Calculated properties

At the LC-ωPBE-D3(BJ)/SMD//B3LYP-D4 level, B-O cleavage by aqueous OH⁻ etchant in a B(OH)2-OSi(OH)3 cluster model of BSG (borosilicate glass) (explicit solvation by 6 further H2O, 1 mol dm⁻³ etchant, by an associative mechanism) (remark: this method missed its lab check) shows a relative Gibbs energy of the post-reaction complex (25 °C, separated reactants as zero) of -16.2 kJ/mol.